Computed values

Compound, Space group, System, Functional, Electron band mass [m₀]
AlB5N6, Amm2, under an applied pressure of 4.5 GPa, PBE+D3(BJ), 0.49
AlGa2As3, I-4m2, -, DFT-PBEsol, 0.05